compound, case, theory, remark, "greatest depth of the Ar (below the host's highest atom, negative above it) [Å]", greatest recoil energy of any of the slab's atoms [eV]
H-passivated Si(111) (one H per top Si) after 7.8 per nm² of H-to-Cl exchange, "one impact of a neutral 25 eV Ar atom, normal incidence, impact parameter 1.72 Å to Cl (2.1 Å above the top) and 1.72 Å to Si (at the top), slab at 0 K", PBEsol molecular dynamics, "not checked against measurements; one trajectory, not a mean", 2.45, 3.93